DFT results

CeLi$_{2}$I$_{6}$ (P$\bar{3}$1m) / hybrid DFT (HSE06) / computed band gap: 1.8 eV
SrAl8 (I4/mmm) / DFT (r2SCAN) / absorption of a small sphere in water (400 to 700 nm): 5.9 μm²/μm³ / absorption of a small sphere in water (700 to 1350 nm): 1.9 μm²/μm³
NiNbTaP (P2$_{1}$/m) / DFT (r2SCAN) / unscreened plasma energy of free electrons: 3.51 eV / least unscreened plasma energy over polarisations: 2.89 eV / lowest plasmon: 20.76 eV / sunlight absorbed by an opaque piece: 46 % / daylight through a 10 nm film: 21 % / width of hyperbolic range: 0.00 eV
V$_{2}$Li$_{3}$Na$_{3}$F$_{12}$ (R$\bar{3}$c) / r2SCAN+U shifted to the HSE06 gap / refractive index at long wavelengths: 1.42 / electronic permittivity: 2.01 / refractive index at 589 nm: 1.43 / Abbe number: 76 / onset of direct absorption at 1 per μm: 7.26 eV / computed onset above band gap: 3.61 eV